First-principles data

DD-r2SCAN predicts that a vacancy–W defect pair (VHf–WHf) in monoclinic hafnium oxide (net spin 1 μB at charge +1 and 0 μB at charge 0, in a metastable form at charge 0) (remark: one charge is never the lowest (negative U)) has a (0/+1) defect level above the top of the valence band of 2.23 eV and a (0/+1) defect level below the bottom of the conduction band of 4.35 eV.
hybrid DFT (HSE06) gives a F substitutional on O (FO) in theta-alumina (on the O site with 3 Al neighbours at a mean 1.79 Å, net spin 0 μB at charge +1 and 1 μB at charge 0, in a metastable form at charge +1) (remark: one charge is never the lowest (negative U)) a (0/+1) defect level above the top of the valence band of 5.94 eV and a (0/+1) defect level below the bottom of the conduction band of 0.64 eV.
hybrid DFT (HSE06) predicts that a Cd substitutional on C (CdC) in Si2CN4 (silicon carbodiimide nitride) (space group No. 41) (remark: the host's gap may be too narrow) has a (+2/+3) defect level above the top of the valence band of 0.91 eV, a (+2/+3) defect level below the bottom of the conduction band of 4.87 eV, a (+1/+2) defect level above the top of the valence band of 1.30 eV, a (+1/+2) defect level below the bottom of the conduction band of 4.48 eV, a (0/+1) defect level above the top of the valence band of 1.59 eV and a (0/+1) defect level below the bottom of the conduction band of 4.20 eV.